Calculated properties

| Crystal | Space group | Method | Result |
|---|---|---|---|
| SrNiAl4 | Pmma, No. 51 | r2SCAN | mean Bader charge (Sr) 1.28 e; mean Bader charge (Ni) -4.02 e; mean Bader charge (Al) 0.69 e |
| La3Y13O24 | P1 | r2SCAN | electron density of states mass 0.63 m_e; effective density of conduction states at 300 K 1.2e+19 per cm³; distance to the next conduction band 0.53 eV; hole mass 7.4 m_e; hole density of states mass 7.9 m_e; effective density of valence states at 300 K 5.6e+20 per cm³ |